Computed values

HSE06 hybrid DFT run on α-Al2O3 (R-3c), C on O's site next to Ca on Al's site, in its lowest form at each charge (remark: the supercell may bias an open shell's anisotropy; not checked against measurements) finished: slope of the formation energy with tensile biaxial strain in the (001) plane (charge -1, Fermi level at the valence band top) = -577 meV/%, slope of the formation energy with tensile strain under uniaxial stress along [100] (charge -1, Fermi level at the valence band top, minimum over orientations) = -240 meV/%, slope of the formation energy with tensile strain under uniaxial stress along [100] (charge -1, Fermi level at the valence band top, maximum over orientations) = -171 meV/%
r2SCAN meta-GGA run on monoclinic HfO2 (P21/c), C on O's site next to Sc on Hf's site, in its lowest form at each charge (remark: the spin is unsure; the supercell may bias an open shell's anisotropy; not checked against measurements) finished: slope of the formation energy with tensile biaxial strain in the (001) plane (charge +1, Fermi level at the valence band top) = 19 meV/%, slope of the formation energy with tensile strain under uniaxial stress along [100] (charge +1, Fermi level at the valence band top) = -22 meV/%